compound; functional; remark; ΔE_seg (reference: same defect in bulk WSi2, negative = segregation favored) [eV]
diffusion of the pair of substitutional Ag and a vacancy on Si sites along the (114)[1-10] symmetric tilt grain boundary in C11b WSi2; DFT-PBEsol; "not checked against measurements; may be too low, as the bulk's cell is small"; -3.80